DFT results

Nb4As3 (#63) | r2SCAN meta-GGA | real part of the relative permittivity at 633 nm: 0.88 | imaginary part of the relative permittivity at 633 nm: 21
Ta2PdSe4S2 (#12) | r2SCAN+rVV10 | real part of the relative permittivity at 633 nm: 11 | imaginary part of the relative permittivity at 633 nm: 7.5
Ca3In2Ga9 (#71) | r2SCAN meta-GGA | real part of the relative permittivity at 633 nm: -4.5 | imaginary part of the relative permittivity at 633 nm: 32
Ba2PtAu (#11) | r2SCAN meta-GGA | real part of the relative permittivity at 633 nm: 6.9 | imaginary part of the relative permittivity at 633 nm: 13
V2W (#227) | r2SCAN meta-GGA | real part of the relative permittivity at 633 nm: 17 | imaginary part of the relative permittivity at 633 nm: 36
Sr2Ag17 (#166) | r2SCAN meta-GGA | real part of the relative permittivity at 633 nm: -17 | imaginary part of the relative permittivity at 633 nm: 4.8
Zr2AlAs (#38) | r2SCAN meta-GGA | real part of the relative permittivity at 633 nm: 3.2 | imaginary part of the relative permittivity at 633 nm: 17
Sr2Pt7GaP3 (#119) | r2SCAN meta-GGA | real part of the relative permittivity at 633 nm: -2.5 | imaginary part of the relative permittivity at 633 nm: 20